Calculated properties

compound  system  functional  remark  result
silicon vacancy close to the Si(111)/SiO2 interface  4.0 Å from interface 1 into the Si, bonded to 4 Si atoms  HSE06  one site in one model; one charge is only metastable; a nearby site is lower; a lower state of another sort isn't counted; this method missed its lab check  Et − Ev (+2/+1), Si -0.32 eV; (+2/+1) charge transition level below the CBM of Si 1.45 eV; defect level (+2/+1) above EV of a-SiO2 3.18 eV; E_CBM(a-SiO2) − ε(+2/+1) 4.30 eV; Et − Ev (+1/0), Si -0.16 eV; (+1/0) charge transition level below the CBM of Si 1.29 eV
a-GaZnO (Ga:Zn = 1:5)  Zn atom (bonded to 4 O; 3.09 Å from the defect) at interstitial H (charge -1; as a hydroxyl; nearest metals Zn at 2.4 Å, Ga at 2.4 Å, Zn at 2.5 Å, Zn at 2.7 Å and Zn at 2.7 Å)  r2SCAN  not checked against measurements; a learned potential made the glass; metals trap two of the electrons, and in HSE06 such forms are almost never as stable as charge +1; includes a lasting rearrangement of the glass; without the cell's charged background, about 0.2 eV higher per unit of positive charge; with the core hole its sign may differ  Zn 1s BE shift (initial state only) vs. mean Zn BE of the defect-free film 0.37 eV; initial-state ΔBE(Zn 1s) vs. the same atom without the defect -0.04 eV
zinc-blende AlAs  Sn on the Al site, charge +1, atom: As with 3 Al at 2.47 Å and 1 Sn at 2.60 Å, 2.6 Å from the defect  HSE06 ΔSCF on r2SCAN geometries  such values missed their lab check; one k-point can split like atoms by about 0.3 eV  ΔEB(As 3d) relative to the perfect crystal 0.64 eV
adsorbed Re monomer on fully Cl-capped Si(111) (one Cl per topmost Si)  -  r2SCAN+rVV10  it has partly or wholly broken a bond of the surface  dTS(ad–Cl), shortest, lowest-barrier hop 2.25 Å; height h at the TS of the most favorable hop, above the top atom of the clean surface -0.94 Å; Hirshfeld spin moment (absolute value) of the diffusing adatom at the top of the lowest hopping barrier 1.96 Bohr magnetons